DFT results

formula	symmetry	theory	result
Al₁₃Ca₇	#164	DFT-r2SCAN	mean net atomic charge of Ca from Bader analysis 1.28 e; mean net atomic charge of Al from Bader analysis -0.69 e
PNH3F5	P21/c	r2SCAN+rVV10	mean net atomic charge of P from Bader analysis 3.93 e; mean net atomic charge of N from Bader analysis -1.32 e; mean net atomic charge of H from Bader analysis 0.50 e; mean net atomic charge of F from Bader analysis -0.82 e
Zn₂₂La₃	#141	DFT-r2SCAN	mean net atomic charge of La from Bader analysis 1.40 e; mean net atomic charge of Zn from Bader analysis -0.19 e
Hf₆ON	#148	DFT-r2SCAN	mean net atomic charge of Hf from Bader analysis 0.59 e; mean net atomic charge of O from Bader analysis -1.52 e; mean net atomic charge of N from Bader analysis -2.01 e